Simulation summary

r²SCAN on HSE06 geometries predicts that interstitial Cr in diamond cubic Si (space group Fd-3m) (charge +1, spin 5/2, about Td symmetry, nucleus: Si with 4 Si at 2.35 to 2.36 Å, 5.95 Å from the atom with the most spin, mean of 12 alike) (remark: the isotropic part lacks core polarization) has an isotropic hyperfine constant a(²⁹Si) of -1.63 MHz and a ²⁹Si dipolar hyperfine coupling T (A∥ = a_iso + 2T) of -0.18 MHz.